Calculated properties

1. Th3B2C3 (P2/m): r2SCAN+rVV10 total magnetic moment per atom 0.0 μB per atom
2. Ti4ZnSi7 (I-4m2): r2SCAN total magnetic moment per atom 0.0 μB per atom
3. BaMgF4 (Cmc21): r2SCAN total magnetic moment per atom 0.0 μB per atom
4. YMgAu (P-62m): r2SCAN total magnetic moment per atom 0.0 μB per atom
5. V3Te4 (C2/m): r2SCAN+rVV10 (remark: the magnetic order is undecided) total magnetic moment per atom 0.0 μB per atom
6. V2O3(SeO4)2 (C2/c): r2SCAN+rVV10 total magnetic moment per atom 0.0 μB per atom
7. alpha-GaO(OH) (Pnma): r2SCAN total magnetic moment per atom 0.0 μB per atom
8. LiBi4Nb3O14 (C2/c): r2SCAN total magnetic moment per atom 0.0 μB per atom
9. YNi4O8 (R-3m): r2SCAN (remark: the magnetic order is undecided) total magnetic moment per atom 0.1 μB per atom
10. Co4H (P-3m1): r2SCAN total magnetic moment per atom 1.4 μB per atom
11. ScO2 (C2/m): r2SCAN+rVV10 total magnetic moment per atom 0.0 μB per atom
12. Li3Pd2H4 (C2/m): r2SCAN total magnetic moment per atom 0.0 μB per atom
13. NiOsO4 (Cmmm): r2SCAN total magnetic moment per atom 0.2 μB per atom
14. Th5PSe4 (I4/m): r2SCAN total magnetic moment per atom 0.0 μB per atom
15. huntite-type NdGa3(BO3)4: r2SCAN+rVV10 (remark: 4f moments left out) total magnetic moment per atom 0.0 μB per atom
16. cubic LaAlO3 (Pm-3m): HSE06 total magnetic moment per atom 0.0 μB per atom